With r2SCAN, we obtain for the C4Nb5Zr(001) surface [C2/m, no. 12] a surface energy of 2.72 J/m2. With r2SCAN, we obtain for the Ir2Si2Th(104) surface [P4/nmm, no. 129] a surface energy of 1.89 J/m2. Calculations on the CSc3Zn(010) surface [Imma, no. 74] with r2SCAN yield a surface energy of 1.31 J/m2. Calculations on the CdMgTe2(01-18) surface [R3m, no. 160] with r2SCAN yield a surface energy of 0.33 J/m2.